{"formula": "rhombohedral ordered PtSnTe0.75S0.25", "sg": "R3", "xc": "r2SCAN+rVV10", "net magnetic moment μ [μ_B/atom]": 0.0}
{"formula": "orthorhombic Ta2W2Co2PbSn", "sg": "Pmma", "xc": "r2SCAN", "net magnetic moment μ [μ_B/atom]": 0.0}
{"formula": "TaFe4Al2", "sg": "R-3m", "xc": "r2SCAN", "formation energy from the elements [eV/atom]": -0.2}
{"formula": "rhombohedral Mo6Se7", "sg": "R3", "case": "(10-11) surface plane", "xc": "r2SCAN", "adsorption energy of the undissociated NH3 molecule with the r²SCAN meta-GGA [eV]": -1.41}
{"formula": "trigonal CsBa4Sr2TiRu4O18", "sg": "P-3m1", "xc": "r2SCAN+rVV10", "bulk elastic modulus [GPa]": 75}
{"formula": "cubic Th3ZrNi4Sn4", "sg": "P-43m", "xc": "r2SCAN+rVV10", "shear modulus μ [GPa]": 56, "Young's modulus of elasticity [GPa]": 145}
{"formula": "monoclinic CuZn6AlTe2S6", "sg": "Cm", "xc": "r2SCAN", "mean atomic volume [Å3/atom]": 21}
{"formula": "monoclinic Mn2Pt2Cu3", "sg": "C2/m", "case": "(31-1) surface plane", "xc": "PET-MAD, on structures that it relaxed and DFT didn't", "remark": "on (31−1), next to Cu and Mn", "H2 dissociation final-state energy EFS (adjacent fragments, ML potential energies and geometries) [eV]": -1.58}
{"formula": "tetragonal Pt2CoAl", "sg": "P4/mmm", "case": "(221) surface plane", "xc": "r2SCAN", "vacuum work function [eV]": 4.6}
{"formula": "Ho3Er2Se6", "sg": "C2/m", "case": "(10-1) surface", "xc": "r2SCAN+rVV10", "vacuum work function [eV]": 2.9}
{"formula": "orthorhombic Na5O2(OH)", "sg": "Cmc2_1", "xc": "r2SCAN+rVV10", "remark": "without LO-TO splitting", "highest optical phonon frequency at Γ [cm-1]": 3612}
{"formula": "monoclinic La24Cu7MnO48", "sg": "C2/m", "xc": "r2SCAN+U", "ρ_calc [g/cm^3]": 6.41, "energy above the convex hull of competing phases [meV per atom]": 19}